Calculated properties

O at the Cu Σ11 (113) symmetric tilt GB with [1-10] tilt axis (fcc), 0.85 nm² per solute atom by DFT-r2SCAN (remark: only its sign was checked against measurements) => solute-induced change in the work of separation per solute atom in the Rice-Wang model, lowest-energy site on either fracture surface (negative = embrittling) -1.25 eV, W_sep(segregated) − W_sep(clean), solute at the lowest-energy site on either fracture surface -0.24 J m⁻²
Ta impurity at the bcc-Mo Σ11(332)[1-10] STGB, 0.93 nm² per solute atom by RPBE (remark: only its sign in r2SCAN was checked against measurements) => ΔW_sep per solute atom (Rice-Wang), as-cleaved solute site, negative for embrittlement 0.28 eV